Ir (iridium) [Fm-3m], isolated [100] nanowire with a diameter of 1.68 nm, made, temperature 300 K, axial current flow, 60 atoms in the 1D unit cell
functional: PBEsol on rescaled r2SCAN geometries
remark: not checked against measurements; the k-mesh may miscount a channel
conductance in the ballistic limit: 22.7 G₀
Sharvin conductance per unit area: 0.796 ×10¹⁵ S/m²
per-area ballistic conductance ratio (G/A)/(G/A)_bulk: 0.387
CRTA conductivity divided by the bulk value at identical τ: 0.190

Ru (0001), bare, H2 adsorbed on a full inhibitor layer of bis(dimethylamino)dimethylsilane (bound by SiMe2(NMe2)2 → SiC6H17N2* + ½ H2; 1.9 per nm²), surface cell area 1.57 nm², p = 10 Pa
functional: transition-state theory on r2SCAN+rVV10
remark: this method missed its lab check on layers' densities and losses; the reference surface relaxed to a lower form
log10 of the fractional coverage of physisorbed or chemisorbed intact molecules in equilibrium with the gas at 250 °C, not counting reactions: -8.7

Mg-doped wurtzite ZnO with Mg on 33.3% of cation sites, (0001) film, +3% epitaxial strain, one Zn<sub>32</sub>Mg<sub>16</sub>O<sub>48</sub> SQS supercell
functional: PBEsol
remark: not checked against measurements
piezoelectrically stiffened longitudinal sound velocity along the c axis: 5.96 km/s

amorphous InGaZnO4 with 6.9 OH per nm², In atom (bonded to 2 O of the surface) of intact adsorbed InCp, coverage 0.86 per nm²
functional: r2SCAN ΔSCF on r2SCAN+rVV10 geometries
remark: its lab check passed, but had no case like this; one small patch, and a learned potential made the glass; the surface is metastable, as it has a lower form; partly dissociated, with a bond stretched by over 18%; its calibration, in a metal, may not carry over
binding energy E<sub>b</sub> of the indium 3d5/2 level with respect to the vacuum level of the surface without adsorbates (calibrated to one measured line): 449.54 eV

a-SiO<sub>2</sub> with 4.1 surface OH sites per nm², etch step (*O)3Si(OH) + H2O(g) → (*O)2Si(OH)2 + *OH (H2O breaking the Si-O back bond, with a neighbouring group of the surface as the proton's relay), at the silicon atom originally bound to oxygen at 1.59, 1.62, 1.64 and 1.65 Å, with the 1.65 Å bond being cleaved, 1.45 nm² slab model
functional: r2SCAN+rVV10
remark: one patch of a glass that a learned potential made; one site of one small amorphous model; the surface is metastable, as it has a lower form
ZPE correction to the activation energy from the adsorbed state: -0.12 eV
zero-point vibrational energy (ZPVE) contribution to the transition state energy relative to isolated reactants: -0.02 eV
ZPE correction to the reactant adsorption energy: 0.1 eV
zero-point vibrational energy (ZPVE) contribution to the reaction energy from isolated reactants to product: 0.06 eV

gaseous SiH2(NHtBu)2, name: bis(tert-butylamino)silane (BTBAS)
functional: r2SCAN-D4//ωB97X-D3(BJ)
remark: not checked against measurements
vertical ionisation energy (VIE): 7.75 eV
adiabatic ionization energy (AIE): 7.57 eV

decomposition of surface-bound MoOBr<sub>3</sub> to surface-bound MoOBr<sub>2</sub> and Br on Mo(110) with 8.9 coadsorbed C atoms per nm², in-plane cell area 1.12 nm²
functional: optB88-vdW//rev-vdW-DF2
remark: the same calculation in rev-vdW-DF2 missed its lab check on clean surfaces' barriers; the surface itself rearranges; an adsorbed state may be short-lived; the layer has a lower arrangement that the search missed; may include a further rebuilding of the surface
activation barrier relative to the adsorbed reactant: 0.01 eV

4H-silicon carbide, interstitial F atom adjacent to F replacing C, lowest-energy configuration for each charge state
functional: r²SCAN
remark: not checked against measurements
relaxation volume in charge state +1 with the Fermi level at the valence band maximum: 11.2 Å3
trace of the relaxation volume tensor for q = +1, E<sub>F</sub> at the CBM: 11.6 Å3
dE_f/dε_∥ ((001) biaxial strain, tension positive, charge state +1, E<sub>F</sub> = E<sub>VBM</sub>): -327 meV/%
strain derivative of the defect formation energy for uniaxial stress along [100] (tensile strain positive), charge state +1, E<sub>F</sub> at the VBM, minimum over defect orientations: -154 meV/%
max ∂E<sub>form</sub>/∂ε for [100] uniaxial stress, tension positive, maximum taken over orientations, charge state q = +1, ε<sub>F</sub> = VBM: -84 meV/%